C6NbTi5 (P-3m1) by HSE06 → N(E) within ~0.4 eV of EF 0.158 states/eV per atom, GH 212.1 GPa, Hill-averaged Young's modulus 509.8 GPa, C11 570.1 GPa, C12 143.5 GPa, C13 145.8 GPa
HfPbSe3Te (P3m1), +1.6% biaxial strain in the (0001) plane by LDA → N(E) within ~0.2 eV of EF 0.241 states/eV per atom